First-principles data

- rhombohedral ZnNiIrBa (11-20) (R3m), d_slab = 6.4 Å: BEEF-vdW (remark: doubtful: the cells may differ in a second way, such as a distortion that only some of them made, so their differences needn't come from the stated change) density of electronic states g(E) within roughly 0.2 eV on either side of the Fermi level 0.702 states/eV per atom
- SbSeCl, N substituting for Se (NSe) in a sheet, sublattice concentration 1/10: r2SCAN (remark: doubtful) total spin magnetic moment of the cell 0.500 μB, highest spin moment of any atom 0.039 μB
- cubic ordered Hf3Zr0.5Ti0.5N (Fm-3m): SevenNet-0 (machine-learned potential) Voigt–Reuss–Hill shear modulus 44.99 GPa, VRH-averaged elastic modulus E 124.8 GPa, highest phonon frequency at q = 0 for the cell used in the calculation 466.5 cm⁻¹, alloy formation enthalpy from the Pm-3m parent compounds Hf3ZrN and Hf3TiN -0.059 meV per atom, νH 0.387, vL (polycrystal) 4.699 km/s
- orthorhombic Al6Co5Ir (010) (Cmmm), d_slab = 12.1 Å: HISS density of electronic states g(E) within roughly 0.2 eV on either side of the Fermi level 0.217 states/eV per atom
- tetragonal Pt12ScY3 (P4/mmm), Ca substituting for Y (CaY) (site 2 of 2), sublattice concentration 1/6: vdW-DF2 density of electronic states g(E) within roughly 0.4 eV on either side of the Fermi level 0.682 states/eV per atom
- Zn4Cu2Y3, (001) film, film thickness ~8 Å, plane indexed on the ordered lattice, Lu replacing the outermost Y atoms: PBEsol density of electronic states g(E) within roughly 0.2 eV on either side of the Fermi level 0.908 states/eV per atom
- monoclinic SnZrSe4 (C2/m), sheet, number of layers: 1: rev-vdW-DF2 density of electronic states g(E) within roughly 0.2 eV on either side of the Fermi level 0.217 states/eV per atom
- Nb3CoSb (P21/m): HSE06 calculated electronic band gap 0.00 eV
- tetragonal Ga3V (100) (I4/mmm), d_slab = 5.5 Å: PBEsol (remark: doubtful) net magnetization 0.14 Bohr magnetons per atom
- tetragonal Rh4YSi2 (P42/mnm), Sb substituting for Si (SbSi), sublattice concentration 1/8: HISS density of electronic states g(E) within roughly 0.4 eV on either side of the Fermi level 0.398 states/eV per atom
- inverse Heusler CoMn2Ge (F-43m), Mg substituting for Mn (MgMn) (next to 4 Ge and 4 Mn), Mg doping level: 12.5%: PBEsol (remark: doubtful) density of electronic states g(E) within roughly 0.4 eV on either side of the Fermi level 0.685 states/eV per atom, near-EF spin polarization 52.62 %, total spin magnetic moment of the cell 13.04 μB, highest spin moment of any atom 2.801 μB
- InCdBr3 (Pnma), Te substituting for Br (2-fold site), 1 in 24: HSE06 unit cell dimension a 10.07 Å, b-axis length 4.157 Å, c 15.59 Å, avg. dopant–NN distance (2 neighbors) 2.855 Å, volumetric strain based on volume per atom 1.007 %
- FeCo4Ni3 (R3m), (11-20) surface, 3.7 Å film: PBEsol highest spin moment of any atom 2.895 μB
- tetragonal ZnCo4Hf5 (P4/mmm): r2SCAN (remark: doubtful) bulk modulus B0 144 GPa
- LaNiAu2 (Cmcm): r2SCAN+rVV10 formation energy from the elements -0.61 eV per atom
- trigonal AlCoRhRu (11-20) (P3m1), d_slab = 6.8 Å: HISS (remark: doubtful) E_vac − EF 4.26 eV
- hexagonal Zr3O (P6322), F substituting for O (FO), sublattice concentration 1/6: LDA density of electronic states g(E) within roughly 0.4 eV on either side of the Fermi level 0.712 states/eV per atom
- monoclinic CdAg2SiS3Te (010) (Cm), d_slab = 15.7 Å: r2SCAN surface energy γ 0.35 J/m²
- rhombohedral Y2NO (R-3m), C substituting for N (CN), sublattice concentration 1/7: MS-PBEl density of electronic states g(E) within roughly 0.4 eV on either side of the Fermi level 0.238 states/eV per atom
- cubic La6C2BiSb (Fm-3m): WC (remark: doubtful: it includes the strain energy of another functional's geometry) alloy formation enthalpy from the Pm-3m parent compounds La3CSb and La3CBi 0.824 meV per atom
- tetragonal GaPdY2 (110) (P4/mmm), d_slab = 7.4 Å: WC (remark: doubtful) density of electronic states g(E) within roughly 0.2 eV on either side of the Fermi level 0.903 states/eV per atom
- Zr2Mo3Ge4 (P21/c): PBEsol mean atomic volume 16.3 Å^3/atom
- ScOBr, sheet: PBEsol calculated widest gap in the density of states around EF 3.257 eV, calculated highest occupied to lowest unoccupied eigenvalue gap 3.257 eV
- rhombohedral BaS (R-3m), neutral vacancy on the Ba sublattice (VBa), biaxially strained by +0.8% in the (111) plane, cell of 32 atoms: rSCAN (remark: doubtful: the moment doesn't fit the electron count, so bands are partly filled on this k-mesh) total spin magnetic moment of the cell 1.836 μB, highest spin moment of any atom 0.227 μB